Calculated properties

Within rev-vdW-DF2, CH₂N(CH₂)CH₂* dissociation to CH₂N(CH)CH₂* + H* at the (111) surface of platinum is found to have a length of the breaking C-H bond in the transition state of 1.60 angstrom, an imaginary frequency of the transition state (magnitude, rigid slab) of 880 cm⁻¹, a Bader charge on the adsorbate in the transition state (net) of 0.14 e and a zero-point energy contribution to the forward activation barrier of -0.17 eV. Within rev-vdW-DF2, CH₃CCH₃* → CH₃CCH₂* + H* on the Mo/Si-terminated (110) surface of tetragonal MoSi₂ is found to have a length of the breaking C-H bond in the transition state of 1.71 angstrom, an imaginary frequency of the transition state (magnitude, rigid slab) of 722 cm⁻¹, a Bader charge on the adsorbate in the transition state (net) of -1.04 e and a zero-point energy contribution to the forward activation barrier of -0.12 eV. the reaction cyclo[CCH2CH2CHCCH2CHCH]* → cyclo[CCH2CHCHCCH2CHCH]* + H* on Rh(100) was studied in rev-vdW-DF2, where its length of the breaking C-H bond in the transition state equals 1.39 angstrom, its imaginary frequency of the transition state (magnitude, rigid slab) equals 500 cm⁻¹, its Bader charge on the adsorbate in the transition state (net) equals -0.41 e and its zero-point energy contribution to the forward activation barrier equals -0.15 eV. Within rev-vdW-DF2, H atom transfer from adsorbed CH₂NH to the Al-terminated Ni₂Al₃(10-11) surface, leaving CHNH* is found to have a length of the breaking C-H bond in the transition state of 1.64 angstrom, an imaginary frequency of the transition state (magnitude, rigid slab) of 677 cm⁻¹, a Bader charge on the adsorbate in the transition state (net) of -1.57 e and a zero-point energy contribution to the forward activation barrier of -0.16 eV. CCH₂CHCCCHCHC* dissociation to CCHCHCCCHCHC* + H* at the (100) surface of iridium was studied in rev-vdW-DF2, where its length of the breaking C-H bond in the transition state equals 1.47 angstrom, its imaginary frequency of the transition state (magnitude, rigid slab) equals 821 cm⁻¹, its Bader charge on the adsorbate in the transition state (net) equals -0.94 e and its zero-point energy contribution to the forward activation barrier equals -0.16 eV. Within rev-vdW-DF2, the reaction Ru(cymene)(tmm)* → Ru(cyclo[C(C(CH3)2)CHCHC(CH3)CHCH])(tmm)* + H* on Ru(0001) precovered with 1.9 tmm per nm² (1.59 nm² cell, cymene: p-cymene, tmm: trimethylenemethane) (remark: the barrier may be too high, as the path starts above the reactants' lowest state) is found to have a length of the breaking C-H bond in the transition state of 1.48 angstrom, an imaginary frequency of the transition state (magnitude, rigid slab) of 805 cm⁻¹, a Bader charge on the adsorbate in the transition state (net) of -0.40 e and a zero-point energy contribution to the forward activation barrier of -0.25 eV. the reaction Ru(acac)2(CO)2* → Ru(CH3C(O)CHC(CH2)O)(acac)(CO)2* + H* on Al/Ru-terminated RuAl(110) (acac: acetylacetonate) was studied in rev-vdW-DF2, where its length of the breaking C-H bond in the transition state equals 1.45 angstrom, its imaginary frequency of the transition state (magnitude, rigid slab) equals 781 cm⁻¹, its Bader charge on the adsorbate in the transition state (net) equals -2.22 e and its zero-point energy contribution to the forward activation barrier equals -0.09 eV. Within rev-vdW-DF2, the reaction Ni(EtCp)2* → Ni(cyclo[C(CHCH3)CHCHCHCH])(EtCp)* + H* on Ni/Si-terminated NiSi(111) precovered with 2.6 N(CH3)2 per nm² (periodic surface cell of 1.54 square nanometres) is found to have a length of the breaking C-H bond in the transition state of 1.57 angstrom, an imaginary frequency of the transition state (magnitude, rigid slab) of 774 cm⁻¹, a Bader charge on the adsorbate in the transition state (net) of -0.76 e and a zero-point energy contribution to the forward activation barrier of -0.17 eV. C₂H₂* dissociation to CHC* + H* over Si-terminated HfSi(210) (lattice constants b < c < a) was studied in rev-vdW-DF2 (remark: the barrier may be too low, as DFT didn't follow the whole path), where its length of the breaking C-H bond in the transition state equals 2.06 angstrom, its imaginary frequency of the transition state (magnitude, rigid slab) equals 453 cm⁻¹, its Bader charge on the adsorbate in the transition state (net) equals -1.77 e and its zero-point energy contribution to the forward activation barrier equals -0.20 eV. Within rev-vdW-DF2, the reaction Ti(CH3)* → Ti(CH2)* + H* on Si/Ti-terminated C54-TiSi2(131) (axes a < b < c) is found to have a length of the breaking C-H bond in the transition state of 1.79 angstrom, an imaginary frequency of the transition state (magnitude, rigid slab) of 225 cm⁻¹, a Bader charge on the adsorbate in the transition state (net) of -0.02 e and a zero-point energy contribution to the forward activation barrier of -0.14 eV. the reaction Ti(N(CH3)2)2Cl2* → Ti(CH3NCH2)(N(CH3)2)Cl2* + H* on Al-terminated Al3Ti(110) precovered with 8.6 Cl per nm² (periodic surface cell of 1.4 square nanometres) was studied in rev-vdW-DF2 (remark: the surface itself rearranges; may include a further rebuilding of the surface; the layer is metastable), where its length of the breaking C-H bond in the transition state equals 1.89 angstrom, its imaginary frequency of the transition state (magnitude, rigid slab) equals 380 cm⁻¹, its Bader charge on the adsorbate in the transition state (net) equals -0.18 e and its zero-point energy contribution to the forward activation barrier equals -0.12 eV. Within rev-vdW-DF2, CH₃OH* dissociation to CH₂OH* + H* on the HfN(100) surface exposing both Hf and N is found to have a length of the breaking C-H bond in the transition state of 1.51 angstrom, an imaginary frequency of the transition state (magnitude, rigid slab) of 1081 cm⁻¹, a Bader charge on the adsorbate in the transition state (net) of -0.24 e and a zero-point energy contribution to the forward activation barrier of -0.15 eV. CH₃CHCHNCH₃* → CH₃CCHNCH₃* + H*, Al/Cu-terminated θ-CuAl₂(101) was studied in rev-vdW-DF2, where its length of the breaking C-H bond in the transition state equals 1.61 angstrom, its imaginary frequency of the transition state (magnitude, rigid slab) equals 1047 cm⁻¹, its Bader charge on the adsorbate in the transition state (net) equals -1.39 e and its zero-point energy contribution to the forward activation barrier equals -0.17 eV. the reaction Zr(N(CH3)2)4* → Zr(CH3NCH2)(N(CH3)2)3* + H* on Al-terminated D023-ZrAl3(110) was studied in rev-vdW-DF2 (remark: the barrier may be too low, as DFT didn't follow the whole path), where its length of the breaking C-H bond in the transition state equals 1.61 angstrom, its imaginary frequency of the transition state (magnitude, rigid slab) equals 1010 cm⁻¹, its Bader charge on the adsorbate in the transition state (net) equals -1.56 e and its zero-point energy contribution to the forward activation barrier equals -0.18 eV. the CH₃CH₂CH₂* → CH₃CHCH₂* + H* step on a η2-CuAl(001) slab with Al/Cu termination, Miller indices referred to axes b < c < a was studied in rev-vdW-DF2, where its length of the breaking C-H bond in the transition state equals 2.02 angstrom, its imaginary frequency of the transition state (magnitude, rigid slab) equals 193 cm⁻¹, its Bader charge on the adsorbate in the transition state (net) equals -0.81 e and its zero-point energy contribution to the forward activation barrier equals -0.14 eV. the reaction (CH3)2NNH2* → CH3N(CH2)NH2* + H* on Mo(110) precovered with 8.0 Cl per nm² (1.12 nm² cell) was studied in rev-vdW-DF2 (remark: the barrier may be too high, as the path starts above the reactants' lowest state), where its length of the breaking C-H bond in the transition state equals 1.49 angstrom, its imaginary frequency of the transition state (magnitude, rigid slab) equals 872 cm⁻¹, its Bader charge on the adsorbate in the transition state (net) equals -0.19 e and its zero-point energy contribution to the forward activation barrier equals -0.13 eV. Within rev-vdW-DF2, the reaction Co(iPr-dad)2* → Co(CH3CH(CH3)NCHCNCH(CH3)CH3)(iPr-dad)* + H* on Co/Si-terminated CoSi(100) precovered with 5.1 Cl per nm² (1.56 nm² cell, iPr-dad: 1,4-diisopropyl-1,4-diazabutadiene) (remark: the barrier may be far too high, as the path may not begin at the reactant's lowest pose) is found to have a length of the breaking C-H bond in the transition state of 1.70 angstrom, an imaginary frequency of the transition state (magnitude, rigid slab) of 642 cm⁻¹, a Bader charge on the adsorbate in the transition state (net) of 0.73 e and a zero-point energy contribution to the forward activation barrier of -0.16 eV. the reaction TiCpCl3* → Ti(cyclo[CCHCHCHCH])Cl3* + H* on Al-terminated γ-TiAl(110) precovered with 5.8 C2H5 per nm² (periodic surface cell of 1.37 square nanometres) was studied in rev-vdW-DF2 (remark: the surface itself rearranges; may include a further rebuilding of the surface), where its length of the breaking C-H bond in the transition state equals 1.61 angstrom, its imaginary frequency of the transition state (magnitude, rigid slab) equals 1248 cm⁻¹, its Bader charge on the adsorbate in the transition state (net) equals -1.20 e and its zero-point energy contribution to the forward activation barrier equals -0.19 eV. the reaction Cu(Cp)* → Cu(cyclo[CCHCHCHCH])* + H* on Cu(111) was studied in rev-vdW-DF2, where its length of the breaking C-H bond in the transition state equals 1.77 angstrom, its imaginary frequency of the transition state (magnitude, rigid slab) equals 1072 cm⁻¹, its Bader charge on the adsorbate in the transition state (net) equals -0.38 e and its zero-point energy contribution to the forward activation barrier equals -0.23 eV. the reaction Sc(N(CH3)2)3* → Sc(CH3NCH2)(N(CH3)2)2* + H* on Al/Sc-terminated Al3Sc(111) precovered with 6.9 CH3 per nm² (2.03 nm² cell) was studied in rev-vdW-DF2, where its length of the breaking C-H bond in the transition state equals 1.90 angstrom, its imaginary frequency of the transition state (magnitude, rigid slab) equals 792 cm⁻¹, its Bader charge on the adsorbate in the transition state (net) equals -0.11 e and its zero-point energy contribution to the forward activation barrier equals -0.17 eV. the splitting of adsorbed CH₄ into adsorbed CH₃ and one hydrogen adatom on Si-terminated NbSi₂(10-12) with silicon predeposited at an areal density of 15.6 atoms/nm² (periodic surface cell of 1.53 square nanometres) was studied in rev-vdW-DF2 (remark: the layer has a lower arrangement that the search missed; the layer is metastable), where its length of the breaking C-H bond in the transition state equals 1.44 angstrom, its imaginary frequency of the transition state (magnitude, rigid slab) equals 1266 cm⁻¹, its Bader charge on the adsorbate in the transition state (net) equals -0.31 e and its zero-point energy contribution to the forward activation barrier equals -0.15 eV.